When Li2HgSnSSe3 (Cm) is calculated with r²SCAN, the ΔEf is -0.82 eV atom⁻¹.
We ran SevenNet-l3i5+D3(BJ) (machine-learned potential) on BaSrLuBiO6 (F-43m) and found that its frequency of the highest optical mode at Γ in the computed cell is 732.9 cm-1.